Calculated properties

ferroelectric orthorhombic HfO2, point defect Si_{Hf}, charge -1, spin 1/2, about C1 symmetry, nucleus: O with 1 Si at 1.68 Å and 2 Hf at 2.17 to 2.22 Å, 1.68 Å from the atom with the most spin by HSE06 (remark: the electron may be partly the host's own) -> smallest-magnitude principal value of the ¹⁷O hyperfine tensor -57.2 MHz, intermediate-magnitude principal value of the ¹⁷O hyperfine tensor -58.1 MHz, ¹⁷O A-tensor eigenvalue of largest magnitude -89.7 MHz, A_iso^core(¹⁷O) 7.43 MHz
alpha-quartz SiO2 (P3221), Cr on Si's site, charge 0, spin 1, about C2 symmetry, nucleus: O with 2 Si at 1.61 Å, 4.04 Å from the atom with the most spin, mean of 2 alike by HSE06 -> smallest-magnitude principal value of the ¹⁷O hyperfine tensor -0.35 MHz, intermediate-magnitude principal value of the ¹⁷O hyperfine tensor -0.43 MHz, ¹⁷O A-tensor eigenvalue of largest magnitude -1.05 MHz, A_iso^core(¹⁷O) 0.02 MHz